DFT results

r²SCAN run on BaCaInZn (110) (space group F-43m, #216), 8.3 Å film finished: vacuum work function = 2.95 eV
HSE12s run on Mg2Sc2Ir4B (space group I4/mmm), (101) surface, 4.7 Å film finished: vacuum work function = 4.32 eV
vdW-DF2 run on Mg2PdSn2 (space group I41/amd), (001) surface, 9.8 Å film finished: vacuum work function = 3.73 eV
PBEsol run on Hg3Yb (10-10) (space group P63/mmc, #194), 11.2 Å film finished: vacuum work function = 3.31 eV
HSE06 run on GeTiV (100) (space group P4/nmm, #129), 10.6 Å film finished: vacuum work function = 4.09 eV
LDA run on molybdenum dioxide, (111) slab, about 8 Å thick, with Se for the outermost O (remark: doubtful) finished: vacuum work function = 5.12 eV
PBEsol run on Mo3Ta3V2 (010) (space group Immm, #71), 11.2 Å film finished: vacuum work function = 4.76 eV
PBEsol run on Pt5Ni4Cu (space group P4/mmm), (110) surface, 7.6 Å film finished: vacuum work function = 5.39 eV
r²SCAN+D3(BJ) run on V2W (10-10) (space group P-3m1, #164), 3.7 Å film finished: vacuum work function = 4.27 eV
r²SCAN+SOC run on InIr2Mg (110) (space group Fm-3m, #225), 11.1 Å film finished: vacuum work function = 4.58 eV
PBEsol run on Sn4Sr (110) (space group Cmcm, #63), 18.3 Å film finished: vacuum work function = 3.36 eV
r²SCAN+rVV10 run on AuCoO2 (11-20) (space group R-3m, #166), 7.2 Å film finished: vacuum work function = 4.97 eV
HSEsol run on AlAu2Sr2 (100) (space group Fdd2, #43), 5.4 Å film finished: vacuum work function = 2.87 eV
TM run on InTeS2 (space group R-3m), (11-20) surface, 13.2 Å film finished: vacuum work function = 4.69 eV
HSE12s run on AlIrTaTc (110) (space group F-43m, #216), 10.9 Å film finished: vacuum work function = 4.65 eV
WC run on In2Pd3Zn (110) (space group P4/mmm, #123), 11.2 Å film finished: vacuum work function = 4.48 eV
r²SCAN run on Au2NpSi2 (100) (space group I4/mmm, #139), 8.3 Å film finished: vacuum work function = 4.38 eV
PBEsol run on AuCu2 (space group I4/mmm), (110) surface, 10.8 Å film finished: vacuum work function = 5.06 eV
r²SCAN run on CoHf2N2 (001) (space group I4/mmm, #139), 17.4 Å film (remark: doubtful: the cells may be in different spin or electronic states, so their differences needn't come from the stated change) finished: vacuum work function = 2.67 eV
HSE12s+SOC run on LuPtP (space group P-6m2), (11-20) surface, 10.1 Å film finished: vacuum work function = 4.29 eV
r²SCAN run on F3InLi (001) (space group P-1, #2), 13.2 Å film finished: vacuum work function = 5.50 eV
HSE06 run on CuAu-type IrNb (101), 6.9 Å film (remark: doubtful: the cells may differ in a second way, such as a distortion that only some of them made, so their differences needn't come from the stated change) finished: vacuum work function = 4.39 eV
r²SCAN run on As3CuGe2 (010) (space group Cc, #9), 11.9 Å film finished: vacuum work function = 4.69 eV
LDA run on Sb6STe8, neutral S-on-Sb antisite (site 3 of 3) in a sheet, 30-atom cell (remark: doubtful) finished: vacuum work function = 5.34 eV